Relaxed structures from a DFT study of Si on C's site at the 30° Shockley partial in C (Fd-3m)

They can include metastable forms and reference structures, such as a clean host or a free molecule. Learned potentials proposed many of the starting structures, and made any amorphous part.

The defect in the dipole's cell (C575Si), relaxed in r2SCAN:
576
Lattice="13.4648 -12.3769 0.6472 12.7765 12.3769 -0.4994 0 0 10.0687" pbc="T T T"
C 7.857 5.917 -0.175
C 10.813 3.851 -0.056
C 16.618 4.385 -0.075
C 12.257 5.908 -0.053
C 16.609 5.916 -0.086
C 9.33 6.426 -0.108
C 18.053 6.438 -0.128
C 9.344 7.975 -0.089
C 9.402 1.783 -0.023
C 13.772 1.8 0.013
C 10.847 2.31 -0.017
C 15.207 2.321 -0.009
C 15.179 3.861 -0.043
C 12.267 4.367 -0.044
C 13.711 6.421 -0.049
C 13.721 7.961 -0.035
C 10.821 8.483 -0.04
C 15.171 8.471 -0.044
C 10.865 10.026 0.01
C 15.196 10.01 -0.008
C 12.338 10.544 0.034
C 8.116 -0.291 0.133
C 12.395 -0.262 0.086
C 9.507 0.238 0.076
C 13.825 0.256 0.068
C 8.142 -1.852 0.206
C 16.826 -1.799 0.179
C 18.374 -4.371 0.311
C 6.736 -3.939 0.311
C 6.735 -2.453 0.302
C 5.279 -4.425 0.374
C 19.851 -3.839 0.384
C 19.84 -2.271 0.367
C 3.853 -1.858 0.467
C 21.375 -1.777 0.598
C 3.888 -0.281 0.559
C 2.508 0.251 0.623
C 2.631 1.815 0.742
C 25.894 -0.264 0.767
C 24.482 0.265 0.803
C 4.131 2.317 0.804
C 21.51 -0.222 0.856
C 4.162 3.862 0.864
C 21.67 2.389 0.989
C 21.683 3.915 1.006
C 5.644 4.357 0.979
C 7.121 6.443 1.047
C 20.226 1.915 1.114
C 8.607 3.842 1.14
C 18.781 4.431 1.118
C 18.778 5.943 1.112
C 6.027 -0.435 1.201
C 7.183 1.745 1.155
C 8.638 2.295 1.188
C 17.369 2.343 1.206
C 13.002 3.854 1.225
C 17.346 3.884 1.174
C 10.071 4.364 1.18
C 14.448 4.371 1.215
C 10.063 5.91 1.169
C 14.437 5.909 1.205
C 11.528 6.423 1.2
C 15.884 6.424 1.185
C 11.541 7.966 1.218
C 15.889 7.956 1.194
C 13.004 8.478 1.235
C 14.564 -0.257 1.341
C 18.878 -0.212 1.327
C 11.655 0.252 1.335
C 15.986 0.264 1.318
C 11.592 1.795 1.267
C 15.941 1.811 1.253
C 13.034 2.313 1.259
C 13.041 10.021 1.277
C 14.497 10.537 1.279
C 11.757 -10.541 1.383
C 13.211 -10.027 1.385
C 13.242 -8.484 1.429
C 14.703 -7.975 1.447
C 13.231 -3.86 1.443
C 13.195 -2.32 1.41
C 10.287 -1.814 1.418
C 14.635 -1.803 1.404
C 10.226 -0.271 1.361
C 7.347 0.204 1.351
C 20.206 0.435 1.445
C 10.352 -7.957 1.469
C 10.354 -6.425 1.48
C 14.712 -6.431 1.466
C 11.8 -5.912 1.46
C 16.175 -5.922 1.498
C 11.787 -4.375 1.452
C 16.164 -4.375 1.489
C 8.886 -3.879 1.496
C 17.627 -3.854 1.53
C 8.861 -2.343 1.464
C 17.591 -2.307 1.484
C 6.01 -1.907 1.55
C 19.05 -1.757 1.517
C 19.117 -6.455 1.621
C 7.455 -5.929 1.561
C 7.45 -4.412 1.556
C 20.595 -4.369 1.689
C 4.557 -3.913 1.657
C 4.573 -2.391 1.671
C 22.08 -3.873 1.8
C 4.74 0.214 1.794
C 22.111 -2.325 1.856
C 23.617 -1.822 1.919
C 1.791 -0.271 1.864
C 0.376 0.258 1.899
C 23.745 -0.257 2.035
C 22.359 0.275 2.093
C 4.866 1.766 2.059
C 22.391 1.855 2.191
C 6.386 2.247 2.304
C 6.385 3.823 2.287
C 20.959 4.427 2.29
C 7.857 5.917 2.342
C 19.503 2.454 2.362
C 19.5 3.944 2.355
C 7.859 4.354 2.358
C 16.619 4.385 2.442
C 16.61 5.918 2.432
C 9.329 6.429 2.408
C 18.054 6.441 2.39
C 9.342 7.981 2.426
C 18.117 0.286 2.541
C 9.393 1.782 2.497
C 13.774 1.8 2.53
C 18.093 1.851 2.462
C 10.844 2.307 2.502
C 15.209 2.321 2.508
C 10.811 3.85 2.461
C 15.179 3.861 2.474
C 12.266 4.366 2.473
C 12.257 5.908 2.464
C 13.712 6.422 2.468
C 13.723 7.962 2.482
C 10.818 8.485 2.476
C 15.176 8.474 2.473
C 10.857 10.029 2.525
C 15.209 10.015 2.507
C 13.918 -10.55 2.63
C 12.399 -0.261 2.603
C 16.721 -0.244 2.596
C 9.467 0.24 2.607
C 13.828 0.256 2.585
C 12.33 10.544 2.55
C 11.051 -10.015 2.668
C 15.389 -10.035 2.655
C 11.072 -8.475 2.706
C 15.425 -8.493 2.706
C 12.522 -7.966 2.698
C 12.528 -6.426 2.714
C 13.982 -5.915 2.719
C 9.617 -4.385 2.742
C 13.969 -4.374 2.711
C 11.055 -3.864 2.71
C 15.422 -3.86 2.724
C 11.023 -2.325 2.679
C 15.384 -2.317 2.686
C 8.119 -1.834 2.728
C 12.457 -1.805 2.656
C 16.83 -1.791 2.694
C 8.024 -0.3 2.662
C 16.9 -7.989 2.756
C 8.183 -6.434 2.794
C 16.911 -6.438 2.775
C 9.628 -5.916 2.751
C 18.382 -5.927 2.842
C 18.38 -4.364 2.827
C 6.716 -3.895 2.833
C 6.702 -2.351 2.824
C 5.276 -4.414 2.893
C 19.857 -3.835 2.896
C 19.859 -2.267 2.876
C 3.888 -1.857 2.982
C 21.399 -1.782 3.106
C 3.994 -0.3 3.064
C 2.557 0.246 3.122
C 20.27 0.431 3.177
C 25.877 -0.264 3.286
C 21.588 -0.225 3.308
C 24.459 0.265 3.32
C 2.643 1.811 3.253
C 4.136 2.31 3.317
C 4.165 3.86 3.378
C 20.256 1.906 3.536
C 21.68 2.396 3.486
C 21.687 3.917 3.518
C 5.645 4.357 3.494
C 18.785 4.421 3.635
C 18.78 5.938 3.629
C 7.121 6.444 3.563
C 7.161 1.738 3.682
C 8.631 2.289 3.707
C 17.37 2.343 3.725
C 8.604 3.84 3.658
C 13.002 3.854 3.742
C 17.348 3.882 3.693
C 10.069 4.362 3.696
C 14.447 4.371 3.732
C 10.062 5.91 3.685
C 14.437 5.908 3.722
C 11.527 6.422 3.716
C 15.883 6.423 3.703
C 11.541 7.966 3.733
C 15.887 7.954 3.713
C 13.004 8.478 3.75
C 18.963 -0.206 3.766
C 11.658 0.251 3.844
C 15.992 0.265 3.834
C 11.593 1.795 3.783
C 15.943 1.812 3.772
C 13.034 2.313 3.776
C 13.042 10.021 3.789
C 14.5 10.537 3.79
C 11.751 -10.542 3.901
C 13.208 -10.027 3.904
C 13.24 -8.484 3.946
C 13.196 -2.319 3.927
C 10.288 -1.815 3.93
C 14.637 -1.802 3.92
C 10.232 -0.27 3.869
C 14.567 -0.257 3.859
C 7.271 0.202 3.936
C 10.353 -7.956 3.984
C 14.703 -7.974 3.964
C 10.355 -6.425 3.996
C 14.713 -6.43 3.983
C 11.801 -5.912 3.977
C 16.177 -5.919 4.015
C 11.787 -4.375 3.969
C 16.168 -4.37 4.005
C 8.886 -3.881 4.007
C 13.232 -3.86 3.96
C 17.633 -3.847 4.044
C 8.862 -2.344 3.976
C 17.603 -2.296 3.995
C 19.077 -1.744 4.019
C 19.118 -6.453 4.137
C 7.456 -5.933 4.068
C 7.45 -4.414 4.062
C 20.595 -4.366 4.205
C 4.552 -3.916 4.179
C 4.563 -2.397 4.208
C 5.984 -1.904 4.16
C 22.079 -3.87 4.318
C 22.111 -2.321 4.376
C 23.609 -1.819 4.439
C 1.802 -0.272 4.366
C 4.661 0.22 4.377
C 0.385 0.258 4.401
C 5.971 -0.432 4.525
C 23.709 -0.253 4.559
C 22.277 0.289 4.609
C 4.845 1.775 4.588
C 22.363 1.852 4.707
C 6.379 2.259 4.824
C 6.382 3.827 4.805
C 20.962 4.419 4.804
C 19.533 2.368 4.864
C 19.518 3.906 4.86
C 7.858 4.355 4.875
C 7.857 5.917 4.858
C 16.609 5.916 4.948
C 9.33 6.427 4.923
C 18.053 6.438 4.904
C 9.344 7.977 4.94
C 18.191 0.295 5.03
C 9.402 1.783 5.011
C 13.773 1.8 5.047
C 18.115 1.835 4.97
C 10.847 2.31 5.018
C 15.209 2.321 5.024
C 10.813 3.852 4.978
C 15.179 3.861 4.991
C 12.267 4.367 4.99
C 16.618 4.384 4.958
C 12.257 5.908 4.981
C 13.711 6.422 4.985
C 13.72 7.961 4.999
C 10.821 8.484 4.99
C 15.171 8.472 4.99
C 10.864 10.027 5.038
C 15.195 10.011 5.026
C 13.921 -10.55 5.142
C 12.395 -0.262 5.12
C 16.755 -0.244 5.09
C 9.507 0.238 5.111
C 13.826 0.256 5.101
C 12.337 10.544 5.063
C 11.04 -10.02 5.186
C 15.392 -10.037 5.169
C 11.067 -8.477 5.223
C 15.426 -8.493 5.22
C 12.521 -7.968 5.215
C 12.527 -6.427 5.231
C 13.982 -5.915 5.235
C 13.97 -4.373 5.227
C 11.054 -3.864 5.227
C 15.424 -3.858 5.24
C 11.021 -2.324 5.196
C 15.388 -2.315 5.199
C 8.142 -1.852 5.24
C 12.455 -1.805 5.173
C 16.837 -1.788 5.203
C 8.116 -0.291 5.168
C 16.901 -7.99 5.271
C 8.182 -6.433 5.31
C 16.911 -6.438 5.291
C 9.627 -5.916 5.268
C 9.614 -4.384 5.259
C 18.38 -4.362 5.343
C 6.736 -3.939 5.345
C 6.735 -2.453 5.337
C 18.382 -5.926 5.358
C 5.279 -4.425 5.407
C 19.855 -3.832 5.413
C 19.856 -2.257 5.395
C 3.853 -1.858 5.502
C 21.386 -1.779 5.63
C 3.887 -0.28 5.594
C 2.508 0.251 5.656
C 25.894 -0.263 5.789
C 24.483 0.266 5.819
C 2.631 1.816 5.776
C 4.131 2.317 5.838
C 21.536 -0.226 5.855
C 4.162 3.863 5.898
C 21.672 2.389 6.017
C 21.685 3.914 6.038
C 5.644 4.358 6.012
C 20.233 1.915 6.117
C 18.784 4.425 6.139
C 18.78 5.94 6.137
C 7.121 6.444 6.08
C 6.027 -0.435 6.236
C 7.183 1.745 6.189
C 8.638 2.295 6.222
C 17.375 2.342 6.236
C 8.607 3.843 6.174
C 17.35 3.882 6.204
C 10.07 4.364 6.214
C 14.448 4.371 6.249
C 10.063 5.911 6.203
C 14.437 5.908 6.239
C 11.527 6.424 6.234
C 15.884 6.424 6.219
C 15.889 7.956 6.228
C 18.888 -0.212 6.313
C 16 0.266 6.34
C 20.238 0.423 6.345
C 11.592 1.795 6.302
C 15.946 1.811 6.284
C 13.035 2.313 6.293
C 13.002 3.854 6.259
C 11.541 7.967 6.251
C 13.003 8.479 6.268
C 13.04 10.022 6.31
C 14.496 10.537 6.312
C 11.756 -10.541 6.414
C 13.21 -10.027 6.418
C 13.197 -2.319 6.442
C 14.639 -1.802 6.434
C 10.226 -0.271 6.395
C 14.572 -0.257 6.368
C 7.347 0.204 6.386
C 11.656 0.252 6.369
C 13.241 -8.484 6.462
C 10.352 -7.957 6.502
C 14.703 -7.975 6.48
C 10.354 -6.425 6.513
C 14.712 -6.431 6.499
C 11.801 -5.912 6.494
C 16.176 -5.921 6.531
C 11.787 -4.375 6.485
C 16.165 -4.373 6.521
C 8.886 -3.88 6.529
C 13.233 -3.86 6.476
C 8.861 -2.343 6.498
C 17.593 -2.303 6.512
C 10.287 -1.814 6.452
C 19.049 -1.753 6.538
C 7.456 -5.931 6.592
C 7.45 -4.413 6.589
C 17.628 -3.852 6.561
C 6.009 -1.907 6.584
C 19.118 -6.453 6.655
C 20.596 -4.366 6.721
C 4.557 -3.913 6.691
C 4.573 -2.391 6.706
C 22.085 -3.878 6.83
C 4.739 0.214 6.828
C 22.126 -2.341 6.885
C 23.629 -1.825 6.948
C 1.789 -0.271 6.896
C 0.374 0.259 6.931
C 23.776 -0.256 7.05
C 22.401 0.262 7.104
C 4.866 1.766 7.093
C 22.391 1.855 7.224
C 6.386 2.248 7.338
C 6.385 3.823 7.321
C 20.962 4.432 7.322
C 19.504 2.477 7.39
C 19.498 3.957 7.378
C 7.858 4.354 7.392
C 7.857 5.918 7.376
C 9.329 6.428 7.443
C 18.055 6.437 7.422
C 9.393 1.782 7.531
C 18.095 1.857 7.498
C 10.844 2.308 7.536
C 15.212 2.32 7.541
C 10.811 3.85 7.495
C 15.181 3.861 7.508
C 12.266 4.367 7.508
C 16.621 4.383 7.475
C 12.257 5.908 7.498
C 16.611 5.916 7.465
C 13.712 6.422 7.502
C 9.343 7.979 7.462
C 13.722 7.963 7.516
C 10.819 8.485 7.511
C 15.176 8.474 7.507
C 15.208 10.016 7.541
C 12.402 -0.261 7.636
C 16.718 -0.247 7.623
C 9.468 0.24 7.641
C 13.833 0.256 7.616
C 18.11 0.282 7.566
C 13.776 1.8 7.563
C 10.861 10.03 7.561
C 12.332 10.545 7.586
C 13.917 -10.55 7.663
C 11.051 -10.013 7.703
C 15.388 -10.036 7.688
C 11.073 -8.472 7.74
C 15.424 -8.493 7.74
C 12.523 -7.965 7.732
C 12.528 -6.426 7.748
C 13.968 -4.374 7.744
C 11.056 -3.863 7.744
C 11.025 -2.324 7.712
C 15.383 -2.319 7.718
C 12.459 -1.805 7.689
C 16.827 -1.798 7.725
C 8.024 -0.3 7.696
C 16.899 -7.99 7.789
C 8.185 -6.431 7.826
C 16.909 -6.439 7.809
C 9.63 -5.914 7.785
C 13.981 -5.916 7.752
C 9.618 -4.384 7.776
C 15.42 -3.862 7.757
C 8.119 -1.834 7.762
C 18.381 -5.928 7.875
C 5.277 -4.416 7.926
C 18.376 -4.368 7.861
C 6.716 -3.896 7.867
C 19.855 -3.836 7.93
C 6.702 -2.352 7.858
C 19.847 -2.268 7.917
C 3.887 -1.857 8.016
C 21.448 -1.812 8.146
C 3.992 -0.3 8.098
C 2.555 0.246 8.157
Si 20.241 0.381 8.197
C 21.776 -0.316 8.343
C 25.881 -0.262 8.323
C 2.642 1.811 8.287
C 24.467 0.267 8.358
C 4.136 2.309 8.351
C 4.164 3.86 8.412
C 21.687 2.43 8.534
C 5.645 4.356 8.528
C 20.244 2.052 8.63
C 21.702 3.938 8.554
C 7.12 6.444 8.598
C 7.161 1.738 8.716
C 8.631 2.289 8.741
C 8.603 3.84 8.692
C 17.348 3.882 8.729
C 10.069 4.362 8.731
C 18.783 4.424 8.673
C 10.063 5.91 8.72
C 18.779 5.939 8.665
C 15.883 6.423 8.737
C 15.888 7.954 8.747
C 11.594 1.795 8.817
C 15.943 1.811 8.807
C 13.035 2.313 8.809
C 17.37 2.343 8.763
C 13.003 3.854 8.776
C 14.448 4.37 8.766
C 14.437 5.908 8.756
C 11.528 6.422 8.751
C 11.541 7.966 8.769
C 13.005 8.478 8.785
C 13.042 10.022 8.826
C 14.5 10.537 8.826
C 11.752 -10.541 8.937
C 13.208 -10.026 8.938
C 10.233 -0.27 8.903
C 14.568 -0.257 8.893
C 18.824 -0.299 8.922
C 11.66 0.252 8.877
C 15.993 0.265 8.873
C 13.24 -8.484 8.981
C 14.701 -7.975 8.998
C 10.36 -7.943 9.019
C 10.359 -6.418 9.031
C 14.71 -6.433 9.017
C 11.803 -5.908 9.012
C 16.172 -5.925 9.049
C 11.789 -4.373 9.003
C 16.16 -4.382 9.039
C 8.887 -3.88 9.041
C 13.233 -3.859 8.994
C 8.863 -2.344 9.01
C 13.197 -2.319 8.961
C 17.58 -2.334 9.038
C 10.289 -1.815 8.964
C 14.637 -1.802 8.955
C 7.271 0.202 8.97
C 7.456 -5.932 9.103
C 7.451 -4.414 9.097
C 17.617 -3.867 9.08
C 19.026 -1.798 9.077
C 19.117 -6.454 9.172
C 20.594 -4.367 9.243
C 4.553 -3.917 9.213
C 4.563 -2.398 9.242
C 5.984 -1.904 9.194
C 22.081 -3.878 9.36
C 22.12 -2.336 9.423
C 1.801 -0.272 9.403
C 4.66 0.22 9.411
C 0.384 0.258 9.44
C 23.619 -1.822 9.485
C 5.971 -0.432 9.559
C 23.732 -0.252 9.623
C 4.844 1.775 9.622
C 22.309 0.285 9.666
C 22.368 1.858 9.746
C 6.382 3.826 9.84
C 20.961 4.428 9.846
C 6.378 2.259 9.859
C 19.519 2.402 9.932
C 19.506 3.926 9.921
C 7.858 4.355 9.909
C 18.106 1.835 10.015
C 18.148 0.28 10.116
C 13.921 -10.55 10.178
C 11.043 -10.017 10.223
C 15.391 -10.037 10.204
C 11.021 -2.324 10.23
C 15.381 -2.319 10.238
C 12.456 -1.805 10.208
C 16.729 -0.248 10.156
C 11.07 -8.474 10.259
C 15.426 -8.494 10.255
C 12.522 -7.967 10.251
C 16.9 -7.992 10.306
C 8.182 -6.428 10.347
C 12.528 -6.426 10.266
C 16.909 -6.441 10.326
C 9.628 -5.913 10.304
C 13.981 -5.916 10.271
C 9.615 -4.383 10.294
C 13.968 -4.375 10.263
C 11.054 -3.863 10.262
C 15.42 -3.862 10.276
C 18.38 -5.93 10.394
